Calculated properties

MACE-MPA-0+D3(BJ) (machine-learned potential) gives Ag4HgGe2O7 in Cc an E$_f$ of -0.88 eV atom⁻¹. AM05 gives monoclinic BiCdTl$_3$ in P2$_1$/m (remark: doubtful: it includes the strain energy of another functional's geometry) an E$_f$ of 0.02 eV atom⁻¹. rMS-RPBEl gives orthorhombic PbSnFe in Ima2 (FM spin arrangement) (remark: doubtful: it includes the strain energy of another functional's geometry) an E$_f$ of 0.13 eV atom⁻¹. r²SCAN-L gives Ni5Au3In4 in P3m1 an E$_f$ of -0.01 eV atom⁻¹. SCAN+rVV10 gives LaSn2TaO6 in Fm-3m an E$_f$ of -2.25 eV atom⁻¹. r²SCAN gives cubic MnCsO$_2$ in Fd-3m an E$_f$ of -1.84 eV atom⁻¹. HSE06 gives tetragonal RhIrCo$_4$Si$_2$ in P-4m2 (remark: doubtful: it relaxed to a cell whose proportions differ from the given one's by over 8%) an E$_f$ of -0.57 eV atom⁻¹. PET-OMAD-S (machine-learned potential) predicts that LiNbIrTl in F-43m has an E$_f$ of -0.15 eV atom⁻¹. MACE-MPA-0 (machine-learned potential) predicts that rhombohedral WV$_4$ in R-3m has an E$_f$ of -0.04 eV atom⁻¹. r²SCAN+D3(BJ) gives orthorhombic MoW$_2$VSe$_8$ in Imm2 an E$_f$ of -0.68 eV atom⁻¹. PET-OMat-S (machine-learned potential) predicts that tetragonal Cu$_2$Fe$_5$Cr in I4/mmm has an E$_f$ of 0.12 eV atom⁻¹. LDA predicts that monoclinic CuNiWTi in Pm (remark: doubtful: it includes the strain energy of another functional's geometry) has an E$_f$ of -0.04 eV atom⁻¹. r²SCAN predicts that orthorhombic AlLa$_2$Si in Amm2 has an E$_f$ of -0.65 eV atom⁻¹. TM gives HgGeTe in C2/m (remark: doubtful: it includes the strain energy of another functional's geometry) an E$_f$ of 0.09 eV atom⁻¹. SOGGA predicts that tetragonal GaInCu$_2$Se$_4$ in I-4 has an E$_f$ of -0.29 eV atom⁻¹. WC gives monoclinic PtPd$_4$Se in C2/m (remark: doubtful: it includes the strain energy of another functional's geometry) an E$_f$ of -0.03 eV atom⁻¹. WC gives orthorhombic MoW$_3$O$_{12}$ in Pmmm an E$_f$ of -2.12 eV atom⁻¹. optB88-vdW gives monoclinic tin sesquiselenide in C2/c (remark: doubtful: it includes the strain energy of another functional's geometry) an E$_f$ of -0.30 eV atom⁻¹. LDA gives a two-dimensional (2D) nanosheet of bismuth oxide fluoride (remark: doubtful: it includes the strain energy of another functional's geometry) an E$_f$ of -1.98 eV atom⁻¹. r²SCAN+rVV10 gives rhombohedral In$_2$YRbBr$_6$ in R3 (remark: doubtful: it includes the strain energy of another functional's geometry) an E$_f$ of -1.70 eV atom⁻¹. HSE06 predicts that Ta3Pd2PtIn3 in P-62m has an E$_f$ of -0.23 eV atom⁻¹. PET-OMat-S (machine-learned potential) predicts that orthorhombic Co$_5$FeCr$_6$ in Immm has an E$_f$ of 0.16 eV atom⁻¹. PBEsol gives orthorhombic Co$_5$MoHf$_6$ in Immm an E$_f$ of -0.36 eV atom⁻¹. HSE06 gives NiGeO2 in P4/nmm (remark: doubtful: it includes the strain energy of another functional's geometry) an E$_f$ of -0.99 eV atom⁻¹.